At the r²SCAN level, Pt6AgZn [P4/mmm, #123] shows a NN Pt–Pt separation of 2.74 Å, a NN Pt–Zn separation of 2.74 Å and a NN Pt–Ag separation of 2.78 Å.
According to r²SCAN, Ca4CuAg [C2/c, #15] has a NN Ca–Cu separation of 2.98 Å and a NN Ca–Ag separation of 3.10 Å.
According to r2SCAN+U, CuCd2NpO6 [C2/m, #12] has a NN Np–O separation of 1.94 Å, a NN Cu–O separation of 1.95 Å and a NN Cd–O separation of 2.16 Å.
At the r2SCAN+rVV10 level, La5PTe4 [I4/mmm, #139] shows a NN La–P separation of 2.89 Å and a NN La–Te separation of 3.20 Å.